Computed values

According to r2SCAN+rVV10, a metal–ferroelectric–metal stack (P4mm BaTiO3 (001) film, TiN (001) electrodes, short-circuited) (17 cation planes thick, ending in BaO, rock-salt TiN strained to fit the film, abrupt single-domain model, planes counted from the interface that the polarization points away from) (remark: not checked against measurements; the electrode is strained by up to 6.1%) has an average Bader charge of the cations in cation plane 1 of 1.50 e, an average Bader charge of the cations in cation plane 2 of 2.18 e, an average Bader charge of the cations in cation plane 3 of 1.56 e, an average Bader charge of the cations in cation plane 4 of 2.24 e, an average Bader charge of the cations in cation plane 5 of 1.56 e and an average Bader charge of the cations in cation plane 6 of 2.27 e.

According to r2SCAN+rVV10, the Nb(110)/wz-AlN(0001)/Nb(110) heterostructure under short-circuit conditions (8 cation planes thick, bcc Nb strained to fit the film, abrupt single-domain model, planes counted from the interface that the polarization points away from) (remark: not checked against measurements) has an average Bader charge of the cations in cation plane 1 of 2.39 e, an average Bader charge of the cations in cation plane 2 of 2.40 e, an average Bader charge of the cations in cation plane 3 of 2.40 e, an average Bader charge of the cations in cation plane 4 of 2.40 e, an average Bader charge of the cations in cation plane 5 of 2.40 e and an average Bader charge of the cations in cation plane 6 of 2.40 e.

At the r2SCAN+rVV10 level, tetragonal (P4mm) KNbO3(001) sandwiched between short-circuited Pt(001) electrodes (17 cation planes thick, ending in NbO2, fcc Pt strained to fit the film, abrupt single-domain model, planes counted from the interface that the polarization points away from) (remark: not checked against measurements) shows an average Bader charge of the cations in cation plane 1 of 2.64 e, an average Bader charge of the cations in cation plane 2 of 0.83 e, an average Bader charge of the cations in cation plane 3 of 2.85 e, an average Bader charge of the cations in cation plane 4 of 0.83 e, an average Bader charge of the cations in cation plane 5 of 2.86 e and an average Bader charge of the cations in cation plane 6 of 0.83 e.

At the r2SCAN+rVV10 level, a wurtzite AlN(0001) capacitor with shorted MoSi2(110) electrodes (8 cation planes thick, tetragonal MoSi2 strained to fit the film, abrupt single-domain model, polarized from bottom to top, with one N moved from the film's outermost layer into the electrode at the top interface, one per 75 Å², neutral cell, planes counted from the interface that the polarization points away from) (remark: not checked against measurements; an electrode reconstructed) shows an average Bader charge of the cations in cation plane 1 of 2.39 e, an average Bader charge of the cations in cation plane 2 of 2.40 e, an average Bader charge of the cations in cation plane 3 of 2.40 e, an average Bader charge of the cations in cation plane 4 of 2.40 e, an average Bader charge of the cations in cation plane 5 of 2.40 e and an average Bader charge of the cations in cation plane 6 of 2.40 e.

At the r2SCAN+rVV10 level, the Al(111)/wz-AlN(0001)/Al(111) heterostructure under short-circuit conditions (6 cation layers, mismatch taken up by straining the fcc Al, abrupt interfaces, no domain walls, layers counted from the electrode the polarization points away from) (remark: not checked against measurements; an electrode reconstructed) shows an average Bader charge of the cations in cation plane 1 of 2.40 e, an average Bader charge of the cations in cation plane 2 of 2.40 e, an average Bader charge of the cations in cation plane 3 of 2.40 e, an average Bader charge of the cations in cation plane 4 of 2.40 e, an average Bader charge of the cations in cation plane 5 of 2.40 e and an average Bader charge of the cations in cation plane 6 of 2.13 e.

According to r2SCAN+rVV10, the short-circuited ZrN(111)/wz-GaN(0001)/ZrN(111) heterostructure with each electrode terminated by its Zr plane (monodomain film of 8 cation layers, rocksalt ZrN electrodes strained to the film lattice, sharp interfaces, layer index increasing along P) (remark: not checked against measurements) has an average Bader charge of the cations in cation plane 1 of 1.53 e, an average Bader charge of the cations in cation plane 2 of 1.61 e, an average Bader charge of the cations in cation plane 3 of 1.61 e, an average Bader charge of the cations in cation plane 4 of 1.62 e, an average Bader charge of the cations in cation plane 5 of 1.62 e and an average Bader charge of the cations in cation plane 6 of 1.62 e.

At the r2SCAN+rVV10 level, the short-circuited CoSi2(001)/wz-AlN(0001)/CoSi2(001) heterostructure with each electrode terminated by its Si plane (8 cation planes thick, fluorite-type CoSi2 strained to fit the film, abrupt single-domain model, planes counted from the interface that the polarization points away from) (remark: not checked against measurements; an electrode reconstructed) shows an average Bader charge of the cations in cation plane 1 of 2.40 e, an average Bader charge of the cations in cation plane 2 of 2.40 e, an average Bader charge of the cations in cation plane 3 of 2.40 e, an average Bader charge of the cations in cation plane 4 of 2.40 e, an average Bader charge of the cations in cation plane 5 of 2.40 e and an average Bader charge of the cations in cation plane 6 of 2.40 e.

According to r2SCAN+rVV10, a shorted capacitor of polar (Pca21) Hf0.5Zr0.5O2 (001) between W(110) electrodes (8 cation planes thick, ordered alloy, bcc W strained to fit the film, abrupt single-domain model, polarization counted from cubic fluorite, with 1/2 N added for each outermost cation at its top interface, polarized away from the top interface, planes counted from the interface that the polarization points away from) (remark: not checked against measurements) has an average Bader charge of the cations in cation plane 1 of 2.56 e, an average Bader charge of the cations in cation plane 2 of 2.67 e, an average Bader charge of the cations in cation plane 3 of 2.67 e, an average Bader charge of the cations in cation plane 4 of 2.67 e, an average Bader charge of the cations in cation plane 5 of 2.67 e and an average Bader charge of the cations in cation plane 6 of 2.67 e.

According to r2SCAN+rVV10, a shorted capacitor of wurtzite AlN (0001) between O-ended RuO2(101) electrodes (8 cation planes thick, rutile RuO2 strained to fit the film, single domain, planes counted from the interface that the polarization points away from) (remark: not checked against measurements; an electrode reconstructed; an interface reacted) has an average Bader charge of the cations in cation plane 1 of 2.42 e, an average Bader charge of the cations in cation plane 2 of 2.40 e, an average Bader charge of the cations in cation plane 3 of 2.40 e, an average Bader charge of the cations in cation plane 4 of 2.40 e, an average Bader charge of the cations in cation plane 5 of 2.40 e and an average Bader charge of the cations in cation plane 6 of 2.40 e.

At the r2SCAN+rVV10 level, a shorted capacitor of polar (Pca21) Hf0.5Zr0.5O2 (001) between Ti-ended TiN(111) electrodes (8 cation planes thick, ordered alloy, rock-salt TiN strained to fit the film, abrupt single-domain model, polarization counted from cubic fluorite, planes counted from the interface that the polarization points away from) (remark: not checked against measurements; the film became distorted at an interface) shows an average Bader charge of the cations in cation plane 1 of 2.19 e, an average Bader charge of the cations in cation plane 2 of 2.67 e, an average Bader charge of the cations in cation plane 3 of 2.67 e, an average Bader charge of the cations in cation plane 4 of 2.67 e, an average Bader charge of the cations in cation plane 5 of 2.67 e and an average Bader charge of the cations in cation plane 6 of 2.63 e.

At the r2SCAN+rVV10 level, a shorted capacitor of wurtzite GaN (0001) between Hf(0001) electrodes (8 cation planes thick, hcp Hf strained to fit the film, single domain, planes counted from the interface that the polarization points away from) (remark: not checked against measurements; an interface reacted) shows an average Bader charge of the cations in cation plane 1 of -0.14 e, an average Bader charge of the cations in cation plane 2 of 1.62 e, an average Bader charge of the cations in cation plane 3 of 1.62 e, an average Bader charge of the cations in cation plane 4 of 1.62 e, an average Bader charge of the cations in cation plane 5 of 1.62 e and an average Bader charge of the cations in cation plane 6 of 1.62 e.

According to r2SCAN+rVV10, a short-circuited IrAl(110)/Hf0.5Zr0.5O2(001)/IrAl(110) capacitor with a ferroelectric Pca2_1 film (8 cation planes thick, ordered alloy, CsCl-type IrAl strained to fit the film, abrupt single-domain model, polarization counted from cubic fluorite, polarized from bottom to top, with one O vacancy in the outermost layer at the top interface, one per 79 Å², neutral cell, planes counted from the interface that the polarization points away from) (remark: not checked against measurements) has an average Bader charge of the cations in cation plane 1 of 2.54 e, an average Bader charge of the cations in cation plane 2 of 2.67 e, an average Bader charge of the cations in cation plane 3 of 2.67 e, an average Bader charge of the cations in cation plane 4 of 2.67 e, an average Bader charge of the cations in cation plane 5 of 2.67 e and an average Bader charge of the cations in cation plane 6 of 2.67 e.

According to r2SCAN+rVV10, tetragonal (P4mm) PbTiO3(001) sandwiched between short-circuited Pt(001) electrodes (17 cation planes thick, ending in TiO2, fcc Pt strained to fit the film, abrupt single-domain model, with Zr in place of all the outermost cations at its top interface, polarized toward the top interface, planes counted from the interface that the polarization points away from) (remark: not checked against measurements) has an average Bader charge of the cations in cation plane 1 of 2.23 e, an average Bader charge of the cations in cation plane 2 of 1.43 e, an average Bader charge of the cations in cation plane 3 of 2.28 e, an average Bader charge of the cations in cation plane 4 of 1.42 e, an average Bader charge of the cations in cation plane 5 of 2.28 e and an average Bader charge of the cations in cation plane 6 of 1.42 e.

At the r2SCAN+rVV10 level, tetragonal (P4mm) PbTiO3(001) sandwiched between SrO-terminated SrNbO3(001) electrodes under short-circuit conditions (17 cation planes thick, ending in TiO2, cubic perovskite SrNbO3 strained to fit the film, abrupt single-domain model, planes counted from the interface that the polarization points away from) (remark: not checked against measurements) shows an average Bader charge of the cations in cation plane 1 of 2.28 e, an average Bader charge of the cations in cation plane 2 of 1.43 e, an average Bader charge of the cations in cation plane 3 of 2.29 e, an average Bader charge of the cations in cation plane 4 of 1.43 e, an average Bader charge of the cations in cation plane 5 of 2.29 e and an average Bader charge of the cations in cation plane 6 of 1.43 e.

According to r2SCAN+rVV10, a shorted capacitor of wurtzite Al0.67Sc0.33N (0001) between Al(111) electrodes (16 cation planes thick, ordered alloy with zigzag chains of the rarer cation, fcc Al strained to fit the film, abrupt single-domain model, planes counted from the interface that the polarization points away from) (remark: not checked against measurements; an electrode reconstructed) has an average Bader charge of the cations in cation plane 1 of 2.22 e, an average Bader charge of the cations in cation plane 2 of 2.23 e, an average Bader charge of the cations in cation plane 3 of 2.23 e, an average Bader charge of the cations in cation plane 4 of 2.23 e, an average Bader charge of the cations in cation plane 5 of 2.23 e and an average Bader charge of the cations in cation plane 6 of 2.23 e.

At the r2SCAN+rVV10 level, a zero-bias MIM junction of FE HfO2(001) (Pca2_1) with Re(0001) on both sides (8 cation planes thick, hcp Re strained to fit the film, abrupt single-domain model, polarization counted from cubic fluorite, planes counted from the interface that the polarization points away from) (remark: not checked against measurements; the electrode is strained by up to 5.3%) shows an average Bader charge of the cations in cation plane 1 of 2.48 e, an average Bader charge of the cations in cation plane 2 of 2.65 e, an average Bader charge of the cations in cation plane 3 of 2.65 e, an average Bader charge of the cations in cation plane 4 of 2.65 e, an average Bader charge of the cations in cation plane 5 of 2.65 e and an average Bader charge of the cations in cation plane 6 of 2.66 e.

According to r2SCAN+rVV10, the short-circuited TiC(111)/wz-AlN(0001)/TiC(111) heterostructure with each electrode terminated by its Ti plane (monodomain film of 8 cation layers, rocksalt TiC electrodes strained to the film lattice, sharp interfaces, layer index increasing along P) (remark: not checked against measurements) has an average Bader charge of the cations in cation plane 1 of 2.39 e, an average Bader charge of the cations in cation plane 2 of 2.40 e, an average Bader charge of the cations in cation plane 3 of 2.40 e, an average Bader charge of the cations in cation plane 4 of 2.40 e, an average Bader charge of the cations in cation plane 5 of 2.40 e and an average Bader charge of the cations in cation plane 6 of 2.40 e.

At the r2SCAN+rVV10 level, a shorted capacitor of polar (Pca21) Hf0.5Zr0.5O2 (001) between Mo(110) electrodes (8 cation planes thick, ordered alloy, bcc Mo strained to fit the film, abrupt single-domain model, polarization counted from cubic fluorite, with 1/6 O added for each outermost cation at its top interface, polarized toward the top interface, planes counted from the interface that the polarization points away from) (remark: not checked against measurements) shows an average Bader charge of the cations in cation plane 1 of 2.45 e, an average Bader charge of the cations in cation plane 2 of 2.67 e, an average Bader charge of the cations in cation plane 3 of 2.67 e, an average Bader charge of the cations in cation plane 4 of 2.67 e, an average Bader charge of the cations in cation plane 5 of 2.67 e and an average Bader charge of the cations in cation plane 6 of 2.67 e.

According to r2SCAN+rVV10, (0001)-oriented wurtzite-type GaN between Re(0001) electrodes at zero bias (8 cation planes thick, hcp Re strained to fit the film, abrupt single-domain model, planes counted from the interface that the polarization points away from) (remark: not checked against measurements) has an average Bader charge of the cations in cation plane 1 of 1.58 e, an average Bader charge of the cations in cation plane 2 of 1.62 e, an average Bader charge of the cations in cation plane 3 of 1.62 e, an average Bader charge of the cations in cation plane 4 of 1.62 e, an average Bader charge of the cations in cation plane 5 of 1.62 e and an average Bader charge of the cations in cation plane 6 of 1.62 e.

At the r2SCAN+rVV10 level, a polar orthorhombic Hf0.5Zr0.5O2(111) thin film (space group Pca2_1) with rhodium (111) top and bottom electrodes shorted together (cation-ordered monodomain film of 6 cation layers, fcc Rh electrodes strained to the film lattice, sharp interfaces, P relative to cubic fluorite, layer index increasing along P) (remark: not checked against measurements) shows an average Bader charge of the cations in cation plane 1 of 2.59 e, an average Bader charge of the cations in cation plane 2 of 2.67 e, an average Bader charge of the cations in cation plane 3 of 2.67 e, an average Bader charge of the cations in cation plane 4 of 2.67 e, an average Bader charge of the cations in cation plane 5 of 2.67 e and an average Bader charge of the cations in cation plane 6 of 2.54 e.

According to r2SCAN+rVV10, the Ni(111)/wz-Al0.75Sc0.25N(0001)/Ni(111) heterostructure under short-circuit conditions (8 cation layers, cation-ordered alloy with the minority species in zigzag chains, face-centered cubic Ni strained into lattice match with the film, sharp-interface monodomain model, layers indexed from the interface at the tail of P) (remark: not checked against measurements) has an average Bader charge of the cations in cation plane 1 of 2.24 e, an average Bader charge of the cations in cation plane 2 of 2.26 e, an average Bader charge of the cations in cation plane 3 of 2.26 e, an average Bader charge of the cations in cation plane 4 of 2.26 e, an average Bader charge of the cations in cation plane 5 of 2.26 e and an average Bader charge of the cations in cation plane 6 of 2.26 e.

According to r2SCAN+rVV10, a polar orthorhombic ZrO2(111) thin film (space group Pca2_1) with platinum (111) top and bottom electrodes shorted together (6 cation planes thick, fcc Pt strained to fit the film, abrupt single-domain model, polarization counted from cubic fluorite, planes counted from the interface that the polarization points away from) (remark: not checked against measurements) has an average Bader charge of the cations in cation plane 1 of 2.63 e, an average Bader charge of the cations in cation plane 2 of 2.68 e, an average Bader charge of the cations in cation plane 3 of 2.68 e, an average Bader charge of the cations in cation plane 4 of 2.68 e, an average Bader charge of the cations in cation plane 5 of 2.68 e and an average Bader charge of the cations in cation plane 6 of 2.58 e.

At the r2SCAN+rVV10 level, tetragonal (P4mm) BaTiO3(001) sandwiched between short-circuited Ag(001) electrodes (17 cation planes thick, ending in BaO, fcc Ag strained to fit the film, abrupt single-domain model, planes counted from the interface that the polarization points away from) (remark: not checked against measurements) shows an average Bader charge of the cations in cation plane 1 of 1.50 e, an average Bader charge of the cations in cation plane 2 of 2.29 e, an average Bader charge of the cations in cation plane 3 of 1.56 e, an average Bader charge of the cations in cation plane 4 of 2.30 e, an average Bader charge of the cations in cation plane 5 of 1.56 e and an average Bader charge of the cations in cation plane 6 of 2.30 e.

At the r2SCAN+rVV10 level, a shorted capacitor of tetragonal (P4mm) KNbO3 (001) between Rh-ended RhAl(001) electrodes (17 cation planes thick, ending in KO, CsCl-type RhAl strained to fit the film, abrupt single-domain model, planes counted from the interface that the polarization points away from) (remark: not checked against measurements; the electrode is strained by up to 5.6%) shows an average Bader charge of the cations in cation plane 1 of 0.78 e, an average Bader charge of the cations in cation plane 2 of 2.84 e, an average Bader charge of the cations in cation plane 3 of 0.83 e, an average Bader charge of the cations in cation plane 4 of 2.86 e, an average Bader charge of the cations in cation plane 5 of 0.83 e and an average Bader charge of the cations in cation plane 6 of 2.86 e.

According to r2SCAN+rVV10, tetragonal (P4mm) BaTiO3(001) sandwiched between short-circuited Pt(001) electrodes (21 cation planes thick, ending in TiO2, fcc Pt strained to fit the film, abrupt single-domain model, planes counted from the interface that the polarization points away from) (remark: not checked against measurements) has an average Bader charge of the cations in cation plane 1 of 2.18 e, an average Bader charge of the cations in cation plane 2 of 1.57 e, an average Bader charge of the cations in cation plane 3 of 2.29 e, an average Bader charge of the cations in cation plane 4 of 1.56 e, an average Bader charge of the cations in cation plane 5 of 2.29 e and an average Bader charge of the cations in cation plane 6 of 1.56 e.

According to r2SCAN+rVV10, a polar orthorhombic Hf0.5Zr0.5O2(111) thin film (space group Pca2_1) with iridium (111) top and bottom electrodes shorted together (cation-ordered monodomain film of 6 cation layers, fcc Ir electrodes strained to the film lattice, sharp interfaces, P relative to cubic fluorite, layer index increasing along P) (remark: not checked against measurements) has an average Bader charge of the cations in cation plane 1 of 2.60 e, an average Bader charge of the cations in cation plane 2 of 2.67 e, an average Bader charge of the cations in cation plane 3 of 2.67 e, an average Bader charge of the cations in cation plane 4 of 2.67 e, an average Bader charge of the cations in cation plane 5 of 2.67 e and an average Bader charge of the cations in cation plane 6 of 2.55 e.

According to r2SCAN+rVV10, a polar orthorhombic Hf0.5Zr0.5O2(001) thin film (space group Pca2_1) with nickel (001) top and bottom electrodes shorted together (cation-ordered monodomain film of 8 cation layers, fcc Ni electrodes strained to the film lattice, sharp interfaces, P relative to cubic fluorite, layer index increasing along P) (remark: not checked against measurements) has an average Bader charge of the cations in cation plane 1 of 2.58 e, an average Bader charge of the cations in cation plane 2 of 2.67 e, an average Bader charge of the cations in cation plane 3 of 2.67 e, an average Bader charge of the cations in cation plane 4 of 2.67 e, an average Bader charge of the cations in cation plane 5 of 2.67 e and an average Bader charge of the cations in cation plane 6 of 2.67 e.

At the r2SCAN+rVV10 level, the short-circuited TiN(111)/wz-GaN(0001)/TiN(111) heterostructure with each electrode terminated by its Ti plane (monodomain film of 8 cation layers, rocksalt TiN electrodes strained to the film lattice, sharp interfaces, layer index increasing along P) (remark: not checked against measurements; the electrode is strained by up to 6.6%) shows an average Bader charge of the cations in cation plane 1 of 1.59 e, an average Bader charge of the cations in cation plane 2 of 1.61 e, an average Bader charge of the cations in cation plane 3 of 1.62 e, an average Bader charge of the cations in cation plane 4 of 1.62 e, an average Bader charge of the cations in cation plane 5 of 1.62 e and an average Bader charge of the cations in cation plane 6 of 1.62 e.

According to r2SCAN+rVV10, a shorted capacitor of polar (Pca21) Hf0.5Zr0.5O2 (001) between N-ended MoN(0001) electrodes (8 cation planes thick, ordered alloy, NiAs-type MoN strained to fit the film, abrupt single-domain model, polarization counted from cubic fluorite, planes counted from the interface that the polarization points away from) (remark: not checked against measurements; the electrode is strained by up to 8.1%; an electrode reconstructed) has an average Bader charge of the cations in cation plane 1 of 2.63 e, an average Bader charge of the cations in cation plane 2 of 2.67 e, an average Bader charge of the cations in cation plane 3 of 2.67 e, an average Bader charge of the cations in cation plane 4 of 2.67 e, an average Bader charge of the cations in cation plane 5 of 2.67 e and an average Bader charge of the cations in cation plane 6 of 2.67 e.

At the r2SCAN+rVV10 level, the Ni(111)/wz-GaN(0001)/Ni(111) heterostructure under short-circuit conditions (8 cation layers, mismatch taken up by straining the fcc Ni, abrupt interfaces, no domain walls, layers counted from the electrode the polarization points away from) (remark: not checked against measurements) shows an average Bader charge of the cations in cation plane 1 of 1.59 e, an average Bader charge of the cations in cation plane 2 of 1.62 e, an average Bader charge of the cations in cation plane 3 of 1.62 e, an average Bader charge of the cations in cation plane 4 of 1.62 e, an average Bader charge of the cations in cation plane 5 of 1.62 e and an average Bader charge of the cations in cation plane 6 of 1.62 e.

According to r2SCAN+rVV10, tetragonal (P4mm) PbTiO3(001) sandwiched between short-circuited V(001) electrodes (16 cation planes thick, ending in TiO2 below and PbO above, bcc V strained to fit the film, abrupt single-domain model, polarized away from the top interface, planes counted from the interface that the polarization points away from) (remark: not checked against measurements; the electrode is strained by up to 7.9%) has an average Bader charge of the cations in cation plane 1 of 1.24 e, an average Bader charge of the cations in cation plane 2 of 2.28 e, an average Bader charge of the cations in cation plane 3 of 1.42 e, an average Bader charge of the cations in cation plane 4 of 2.28 e, an average Bader charge of the cations in cation plane 5 of 1.43 e and an average Bader charge of the cations in cation plane 6 of 2.28 e.

At the r2SCAN+rVV10 level, tetragonal (P4mm) PbTiO3(001) sandwiched between SrO-terminated SrRuO3(001) electrodes under short-circuit conditions (17 cation planes thick, ending in TiO2, cubic perovskite SrRuO3 strained to fit the film, abrupt single-domain model, planes counted from the interface that the polarization points away from) (remark: not checked against measurements) shows an average Bader charge of the cations in cation plane 1 of 2.31 e, an average Bader charge of the cations in cation plane 2 of 1.44 e, an average Bader charge of the cations in cation plane 3 of 2.32 e, an average Bader charge of the cations in cation plane 4 of 1.44 e, an average Bader charge of the cations in cation plane 5 of 2.32 e and an average Bader charge of the cations in cation plane 6 of 1.44 e.